O2 molecule at an interstitial site in amorphous InGaZnO with an In:Ga:Zn ratio of 1:3:6, at the edge of a void, where it stays an S = 1 O2 molecule at net charge 0, one O with no metal neighbor and the other attached to Zn at 2.43 Å | r2SCAN meta-GGA (remark: a learned potential made the glass; not checked against measurements, and a related check on crystals missed; one site in one model) | effective U of the defect: 0.11 eV
O interstitial near the amorphous Al2O3/amorphous InGaZn4O7 interface, amorphous Al2O3 layer, 5.4 Å away from interface 2, bonded to 1 oxygen when the charge is +2 and to 4 aluminum when it is -2 | HISS (remark: one site in one model; the defect moves or rebonds away from this site; its depth differs with its charge; the same calculation in HSE06 missed its lab check) | effective correlation energy U_eff at charge state 0: 2.30 eV
Si dangling bond (backed by three Si) near the interface of HfO2/nitrided SiO2 on Si(001), 1.1 Å deep in Si, interface 1, top SiO2/Si(001) interface | HISS (remark: one site in one model; the same calculation in HSE06 failed its lab check) | effective correlation energy U_eff at charge state 0: 0.49 eV
molecular O2 at an interstitial site in a-InGaZnO4 with a reduced density of 4.75 g/cm³, next to a void, where at charge 0 it settles as molecular O2 in the triplet state, both O atoms lacking bonds to metal cations | HISS (remark: a learned potential made the glass; not checked against measurements, and a related check on crystals missed; one site in one model) | effective U of the defect: 0.97 eV
a regular C-C bond near the interface of SiO2 on the polar faces of 4H-SiC (model 4), 1.1 Å into the 4H-SiC from interface 1, the Si face, (0001), of 4H-SiC against SiO2, at a site bonded to 1 C + 3 Si | TASK (remark: one site in one model; the same calculation in HSE06 missed its lab check) | effective correlation energy U_eff at charge state -1: -0.57 eV
interstitial oxygen in amorphous indium gallium zinc oxide (In:Ga:Zn = 1:3:2), site forming a peroxide in charge state 0, one O bonded to Ga (1.87 Å) and Zn (2.05 Å), the other to Zn (2.07 Å) and In (2.14 Å) | DD-PBE0 (remark: a learned potential made the glass; not checked against measurements, and a related check on crystals missed; a single hole may be bound too weakly; one site in one model; a lower form of another sort isn't counted) | effective U of the defect: -1.28 eV
oxygen vacancy near the a-SiO2/a-InGaZnO4 interface, site with 1 Ga, 1 In and 2 Zn neighbors in amorphous InGaZnO4, 3.3 Å away from interface 1 | HSE06 hybrid DFT (remark: one site in one model; includes a wider rearrangement of the stack; not converged with the cell's size; a lower structure may be missing; this method missed its lab check) | effective correlation energy U_eff at charge state +1: -0.43 eV
interstitial oxygen in amorphous indium gallium zinc oxide (In:Ga:Zn = 2:1:1), site geometry at q = 0: peroxide, O(1)–In 2.25, 2.34 Å, O(2)–In 2.23, 2.29, 2.30 Å | HSE06 hybrid DFT (remark: a learned potential made the glass; not checked against measurements, and a related check on crystals missed; a single hole may be bound too weakly; one site in one model; a lower form of another sort isn't counted) | effective U of the defect: -0.81 eV
an N vacancy near the interface of SiO2 on Si3N4, 1.8 Å into the amorphous Si3N4 from interface 1, at a site bonded to 3 Si | HSE06 hybrid DFT (remark: one site in one model; the defect moves or rebonds away from this site; this method missed its lab check) | effective correlation energy U_eff at charge state 0: -0.13 eV
•Si≡Si3 defect near the Si2N2O/Si(001) interface, at a depth of 1.0 Å in the Si from interface 2 | TASK (remark: one site in one model; the same calculation in HSE06 failed its lab check) | effective correlation energy U_eff at charge state 0: 1.10 eV
substitutional N at the O site in a-InGaZnO with In:Ga:Zn = 1:4:1, on a fourfold-coordinated O site with Ga (1.85, 1.90, 2.13 Å) and Zn (2.20 Å) neighbors in the pristine host | r2SCAN meta-GGA (remark: a learned potential made the glass; not checked against measurements, and a related check on crystals missed; a single hole may be bound too weakly; one site in one model; includes a lasting rearrangement of the glass) | effective U of the defect: -0.21 eV
interstitial H near the interface of Al2O3 on As-terminated In0.5Ga0.5As(001), defect 1.3 Å deep in In0.5Ga0.5As from its bottom As-terminated (001) face (interface 2, with Al2O3), +1 state bonded to 1 As, -1 state to 1 As | HSE06 hybrid DFT (remark: one site in one model; not converged with the cell's size; a charge may be bound only by the small cell; this method missed its lab check) | effective correlation energy U_eff at charge state 0: -0.18 eV
gallium substituting for hafnium near the interface of amorphous HfO2 on amorphous InGaZn4O7, distance to interface 1 = 6.1 Å, in a-HfO2, O coordination number 7 | TASK (remark: one site in one model; includes a wider rearrangement of the stack; the same calculation in HSE06 missed its lab check) | effective correlation energy U_eff at charge state 0: -0.44 eV
interstitial oxygen in amorphous indium gallium zinc oxide (In:Ga:Zn = 2:1:3), at a site where it rests at charge 0 as a peroxide ion, with O bonded to Ga at 1.91 Å, In at 2.38 Å, and O bonded to Zn at 2.01 Å, Zn at 2.02 Å, Zn at 2.15 Å | DD-PBE0 (remark: a learned potential made the glass; not checked against measurements, and a related check on crystals missed; a single hole may be bound too weakly; one site in one model; includes a lasting rearrangement of the glass) | effective U of the defect: -1.28 eV
a Si vacancy near the interface of SiO2 on Si(001) under 1.5% biaxial tension, 2.1 Å into the Si from interface 1, at a site bonded to 4 Si | TASK (remark: one site in one model; the defect moves or rebonds away from this site; includes a wider rearrangement of the stack; the same calculation in HSE06 missed its lab check) | effective correlation energy U_eff at charge state +1: -0.07 eV
substitutional nitrogen impurity (N_O) in an amorphous oxide of In and Zn in the atomic ratio 1:2, nearest neighbors of the original O atom: Zn (2.00 Å), In (2.08 Å), Zn (2.09 Å), In (2.09 Å) | HSE06 (relaxed in HSE06) (remark: a learned potential made the glass; not checked against measurements, and a related check on crystals missed; one site in one model; may include the glass's own relaxation; includes a lasting rearrangement of the glass) | effective U of the defect: -0.58 eV